Computed values

According to r²SCAN, alpha-NiS (P63/mmc) has a formation energy with respect to competing phases of -24 meV/atom. According to r²SCAN, NiZnP<sub>2</sub> (P-3m1, No. 164) has a formation energy with respect to competing phases of 199 meV/atom and a N(E<sub>F</sub>) of 0.41 per eV per atom.